First-principles data

According to r2SCAN molecular dynamics, one impact of a neutral 25 eV Ar atom on H-terminated Si(100)-(2×1) (one H per dimer atom) (perpendicular incidence, path 0.35 Å from H lying 1.4 Å above the top and 0.28 Å from Si lying at the top itself, slab temperature 0 K) (remark: not checked against measurements; not converged with the k-mesh; one trajectory, not a mean) has a post-relaxation number of broken bonds between the remaining slab atoms of 7 and a number of bonds formed anew between the slab's remaining atoms, relaxed structure of 9.